DFT results

Task: estimate the r²SCAN result for Li2O(02-21) (P-3).
Answer: surface energy 0.7 J/m²

Q: What does r²SCAN give for ordered Ba0.5Sr0.5TiO3(101) (P4/mmm)?
A: The surface energy is 1.2 J/m².